Computed values

FePt₄Ni₄ [I4/mmm], (110) face, 11.1 Å film
functional: HSE06 hybrid DFT
remark: doubtful: the cells may be in different spin or electronic states, so their differences needn't come from the stated change
E_vac − EF: 4.76 eV